Calculated properties

Q: What does r²SCAN give for phosphorus at the oxygen position in monoclinic HfO2 (P21/c) (3-fold Hf-coordinated O site, mean distance 2.08 Å, total magnetic moment 0 μB for q = +3 and 1 μB for q = +2, metastable configuration for q = +3) (remark: it has rearranged away from the named sites; one charge is never the lowest (negative U); such energies were too low in their lab check)?
A: The vertical emission energy for radiative electron capture at charge state +3 is 0.93 eV and the vertical photoionisation energy for electron release from charge state +2 is 4.26 eV.

Q: What does HISS give for the beryllium interstitial in Si (total spin moment of 0 μB in the +2 charge state and 1 μB in the +1 charge state) (remark: such values missed their lab check)?
A: The vertical emission energy for radiative electron capture at charge state +2 is 0.78 eV, the vertical photoionisation energy for electron release from charge state +1 is 0.94 eV, the classical (Franck-Condon) emission energy for radiative hole capture at charge +1 is 0.47 eV and the vertical hole photoionization energy of the defect in charge state +2 is 0.63 eV.

Task: estimate the DD-r2SCAN result for the carbon interstitial in β-Si3N4 (P63/m) (spin magnetic moments of 1 and 2 μB in charge states +1 and 0, respectively, metastable in charge state 0) (remark: a lower electronic state was found; such values missed their lab check).
Answer: vertical emission energy for radiative electron capture at charge state +1 0.51 eV, vertical photoionisation energy for electron release from charge state 0 4.93 eV, classical (Franck-Condon) emission energy for radiative hole capture at charge 0 2.02 eV and vertical hole photoionization energy of the defect in charge state +1 6.44 eV